We ran DFT (r2SCAN) on 3R-LiTiS2 (space group R-3m) and found that its permittivity at 633 nm (ε1) is 6.2 and its permittivity at 633 nm (ε2) is 0.65.
When Y2ScGa9 (space group P4/mmm) is calculated with DFT (r2SCAN), the permittivity at 633 nm (ε1) is -12 and the permittivity at 633 nm (ε2) is 36.
When HfPd5Zn (space group P4/mmm) is calculated with DFT (r2SCAN), the permittivity at 633 nm (ε1) is 16 and the permittivity at 633 nm (ε2) is 16.
We ran DFT (r2SCAN) on Pd15CuZn4 (space group P4/mmm) and found that its permittivity at 633 nm (ε1) is -9.4 and its permittivity at 633 nm (ε2) is 17.
When AuGaAl (space group P42/mmc) is calculated with DFT (r2SCAN), the permittivity at 633 nm (ε1) is -2.4 and the permittivity at 633 nm (ε2) is 7.6.
We ran DFT (r2SCAN) on Y2Mg3Ni2 (space group Cmmm) and found that its permittivity at 633 nm (ε1) is -11 and its permittivity at 633 nm (ε2) is 18.
When MgZr6Sb2 (space group P-62m) is calculated with DFT (r2SCAN), the permittivity at 633 nm (ε1) is 0.22 and the permittivity at 633 nm (ε2) is 20.
We ran DFT (r2SCAN) on Ca2Au3Zn6 (space group P-62m) and found that its permittivity at 633 nm (ε1) is -18 and its permittivity at 633 nm (ε2) is 15.